First-principles data

| compound | symmetry | case | functional | remark | result |
|---|---|---|---|---|---|
| tetragonal CHN | - | - | rVV10 | - | calculated smallest direct gap 6.552 eV |
| RbO₃Cl | R3m | on the lattice of CsO3Cl | HSE06 | - | calculated band gap 7.0 eV |
| CsCl-type RhAl | - | -1% biaxial strain in the (110) plane | HSE03 | without LO-TO splitting | ω_max(Γ) 304 cm-1 |
| NaO | Cmce | - | LDA | - | ε∞ (isotropic average) 2.486; directionally averaged long-wavelength refractive index 1.577 |
| HfNbSnS6 | R3 | - | r2SCAN+D3(BJ) | without LO-TO splitting | ω_max(Γ) 347 cm-1 |
| Rb2Li2ZnCdSe4 | C222 | - | AM05 | - | ε∞ (isotropic average) 5.120; directionally averaged long-wavelength refractive index 2.263 |
| ordered Mo₀.₇₅W₀.₂₅O₂ | Pm3̄m | - | HSE06 | - | bulk modulus 312 GPa |
| Rb₂Zn₂OSe₂ | C2/m | +2% uniaxial strain along [100] | r2SCAN | - | a-axis length 12.59 Å; cell length b 4.071 Å; lattice parameter c 7.827 Å; ρ 4.643 g/cm³; mean distance to the closest neighbouring atom 2.372 Å; shortest bond length from O to its first coordination sphere 1.901 Å |
| BaSrPdPtH8 | Cm | - | HSE06 | doubtful: it includes the strain energy of another functional's geometry | ΔH_mix relative to Ba₂PdPtH₈ (C2/m) and Sr₂PdPtH₈ (C2/m) 1.997 meV per atom |
| RuPt | Pmmn | - | PBEsol | - | λep 0.408; 300 K electron mean free path 7.325 nm |
| LiNa₂BiCl₆ | R3 | - | PBEsol | - | formation energy -1.5 eV per atom |
| Pd₃In₂ | P3̄m1 | - | MACE-MPA-0 (machine-learned potential) | - | atomic volume 20 Å^3/atom |